DFT results

Calculations on a substitutional Ni impurity at the Al site (Ni_Al) in α-Al₂O₃ (space group R-3c) (charge +1, no free-carrier scattering, 1e20 defects/cm³, averaged over directions) with PBEsol (partly with r2SCAN force constants) + T-matrix and Boltzmann transport (remark: the same calculation in r2SCAN missed its lab check on dopants that give free carriers; the defect's scattering is probably a little low) yield a phonon thermal conductivity at room temperature with mean free paths limited to 20 nm by boundary scattering of 11.7 W/mK, a phonon thermal conductivity at room temperature with mean free paths limited to 100 nm by boundary scattering of 19.2 W/mK and a phonon thermal conductivity at room temperature with mean free paths limited to 1000 nm by boundary scattering of 28.1 W/mK.
With r2SCAN + T-matrix and Boltzmann transport, we obtain for a substitutional Er impurity at the Ga site (Er_Ga) in zinc-blende AsGa (space group F-43m) (neutral, 1e20 defects/cm³) (remark: this method missed its lab check) a lattice thermal conductivity κL at room temperature in the mass-only approximation for defect scattering of 28.4 W/mK and a LTC at room temperature with the defect modelled solely by changes in interatomic force constants of 22.8 W/mK.